formula; space group; method; result; lab value
1T-SnSe₂; -; DFT-HSE06; calculated least direct gap 1.85 eV; smallest direct gap 1.62 eV (CdI2 type, single crystal, 300 K, forbidden direct transitions, optical absorption edge)
H₄Si₅C₂O₈; I4̄; DFT-HSE06; calculated least direct gap 7.25 eV; -
K₃LiGe₄; Pnma; DFT-HSE06; "calculated least direct gap 1.63 eV; calculated band gap with spin-orbit coupling 1.59 eV"; -
Pt₂WO₅; I4₁/a; DFT-r2SCAN; calculated least direct gap 0.79 eV; -